First-principles data

| Compound | Space group | System | Theory | Remark | Result |
|---|---|---|---|---|---|
| HgZnSeTe | #156 | (11-20) face, 8.6 Å film | HISS | - | calculated smallest direct gap 2.061 eV |
| CdSnZn2Te4 | #82 | (1 0 0) face, 13.0 Å film | HISS+SOC | doubtful: the cells may differ in a second way, such as a distortion that only some of them made, so their differences needn't come from the stated change | calculated smallest direct gap 1.446 eV |
| YGaF6 | #225 | (0 0 1) face, 12.2 Å film | r2SCAN+D3(BJ)-ATM | - | calculated smallest direct gap 6.043 eV |
| SrMg5P4 | #164 | - | HISS | - | calculated smallest direct gap 3.086 eV; hole mass (harmonic mean over directions) 0.348 m_e |
| In6HgTe4 | #2 | (1 1 0) face, 8.1 Å film | hybrid DFT (HSE06) | - | calculated smallest direct gap 0.962 eV |
| ullmannite-type IrSbSe | #198 | (0 0 1) face, 9.3 Å film | DFT (r2SCAN) | - | calculated smallest direct gap 0.563 eV |
| Rb2Li2PbO4 | #12 | (0 1 0) face, 3.4 Å film | DFT (r2SCAN) | - | calculated smallest direct gap 2.425 eV |
| WMoSe2Te2 | #8 | freestanding sheet, 3 layers | r2SCAN-L | - | calculated smallest direct gap 1.106 eV |
| Ga4P3Sb | #8 | - | HISS+SOC | - | calculated smallest direct gap 1.310 eV |
| K2NaBi | P63/mmc | (10-10) surface, 9.8 Å film | MS0 | doubtful: the gap is so narrow that the bands may be crossed or inverted | calculated smallest direct gap 0.123 eV |
| LaAs2 | #14 | (0 0 1) face, 5.1 Å film | DFT (r2SCAN) | doubtful: the gap is so narrow that the bands may be crossed or inverted | calculated smallest direct gap 0.217 eV |
| InSb5Te9 | #8 | freestanding sheet, 2 layers | HSE06+D3 | - | calculated smallest direct gap 0.787 eV |
| Ti3Te4 | #12 | (1 1 0) face, 7.1 Å film | MVS | doubtful: the gap is so narrow that the bands may be crossed or inverted | calculated smallest direct gap 0.086 eV |
| InSnTe | #166 | freestanding sheet, 1 layer | HSE06+D3(BJ) | - | calculated smallest direct gap 0.861 eV |
| Bi3AsS3 | #11 | (0 1 0) face, 10.3 Å film | hybrid DFT (HSE06) | - | calculated smallest direct gap 0.530 eV |
| BaTiS4 | #15 | (0 0 1) face, 11.1 Å film | hybrid DFT (HSE06) | - | calculated smallest direct gap 2.287 eV |